First-principles data

InTe (I4/mcm), (101) surface, 5.4 Å film by DFT-PBEsol → mean distance to the nearest neighbour 2.883 Å, distance between the film's outermost nuclei 3.521 Å, shortest distance between two atoms 2.795 Å
titanium monosilicide (Cmmm), (010)-oriented surface, d$_{slab}$ = 6.2 Å by DFT-r2SCAN → mean distance to the nearest neighbour 2.639 Å, distance between the film's outermost nuclei 4.146 Å, shortest distance between two atoms 2.638 Å
HfSnS$_{4}$ (P2/m), 2D sheet, 1 ML by PBE+D3(BJ) → mean distance to the nearest neighbour 2.551 Å, height between the outermost atoms 2.944 Å, lattice constant a 3.628 Å, lattice constant b 6.359 Å
mackinawite (ferrous sulfide) (P4/nmm), 2D sheet, N = 3 layers by rVV10 (remark: doubtful) → mean distance to the nearest neighbour 2.184 Å, height between the outermost atoms 12.56 Å, mean spacing of the layers 5.047 Å
MnFeTe$_{2}$ (P$\bar{3}$m1), (10$\bar{1}$0)-oriented surface, d$_{slab}$ = 14.4 Å by DFT-PBE → mean distance to the nearest neighbour 2.618 Å, distance between the film's outermost nuclei 13.24 Å, shortest distance between two atoms 2.516 Å
L10 MnGa, (101)-oriented surface, d$_{slab}$ = 6.5 Å by DFT-PBE → mean distance to the nearest neighbour 2.631 Å, distance between the film's outermost nuclei 4.744 Å, shortest distance between two atoms 2.614 Å
TaNbP$_{2}$ (Pc), (010)-oriented surface, d$_{slab}$ = 14.1 Å by DFT-PBEsol → mean distance to the nearest neighbour 2.475 Å, distance between the film's outermost nuclei 13.10 Å, shortest distance between two atoms 2.363 Å
In$_{2}$Al$_{3}$P$_{2}$As$_{3}$ (R3m), (11$\bar{2}$0)-oriented surface, d$_{slab}$ = 8.1 Å by DFT (LDA) → mean distance to the nearest neighbour 2.420 Å, distance between the film's outermost nuclei 7.082 Å, shortest distance between two atoms 2.306 Å
Mo (Im-3m), (111) surface, 4.5 Å film by DFT-PBEsol → mean distance to the nearest neighbour 2.445 Å, distance between the film's outermost nuclei 3.090 Å, shortest distance between two atoms 2.384 Å
WMo$_{2}$ (Fmmm), (001)-oriented surface, d$_{slab}$ = 20.0 Å by DFT-PBEsol → mean distance to the nearest neighbour 2.681 Å, distance between the film's outermost nuclei 17.58 Å, shortest distance between two atoms 2.644 Å
MnBi$_{2}$Se$_{2}$Te$_{2}$ (R$\bar{3}$m), 2D sheet, N = 2 layers by PBE+D3(BJ) → mean distance to the nearest neighbour 2.856 Å, height between the outermost atoms 23.59 Å, mean spacing of the layers 13.04 Å
In$_{2}$AlGaSe$_{4}$, 2D sheet by DFT-PBE → mean distance to the nearest neighbour 2.540 Å, height between the outermost atoms 5.344 Å, lattice constant a 3.938 Å, lattice constant b 6.851 Å, mean distance from Ga to its 4 nearest neighbours 2.545 Å, mean distance from Al to its 4 nearest neighbours 2.499 Å
Mg$_{2}$PCl (P3m1), (11$\bar{2}$0)-oriented surface, d$_{slab}$ = 9.9 Å by DFT-PBE → mean distance to the nearest neighbour 2.491 Å, distance between the film's outermost nuclei 8.929 Å, shortest distance between two atoms 2.442 Å
magnesia, (110)-oriented film, thickness of about 7 Å, with substitution of the outermost Mg by Zn by DFT-PBEsol → mean distance to the nearest neighbour 2.054 Å, height between the outermost atoms 5.858 Å, distance from a replaced site to the nearest atom of the rest of the film 2.060 Å
ZrReSi (P-62m), (10-10) surface, 12.0 Å film by DFT-PBEsol → mean distance to the nearest neighbour 2.561 Å, distance between the film's outermost nuclei 10.59 Å, shortest distance between two atoms 2.421 Å
TaW$_{2}$N$_{3}$ (P$\bar{6}$2c), (10$\bar{1}$0)-oriented surface, d$_{slab}$ = 8.7 Å by DFT-PBE → mean distance to the nearest neighbour 2.144 Å, distance between the film's outermost nuclei 7.086 Å, shortest distance between two atoms 2.087 Å